Within hybrid DFT (HSE06), the Ti_Y defect (site 2 of 3) in Y5Ge2O12 in C2/m (substitution level 1/10) is found to have a near-Fermi-level density of states (DOS, window half-width ≈ 0.4 eV) of 0.227 states/eV per atom, a spin polarization near the Fermi level of -42.47 %, a cell spin magnetic moment of 1 μ_B and a maximum atom-resolved spin moment of 0.173 μ_B.
FeAgO4 in I41/a was studied in AM05 (remark: doubtful: it includes the strain energy of another functional's geometry), where its ΔEf equals -0.57 eV atom⁻¹.